Calculated properties

formula; space group; functional; mean density of states in a window of roughly ±0.2 eV centred on E_F [states/eV per atom]
tin monosulfide; P63mc; rev-vdW-DF2; 0.078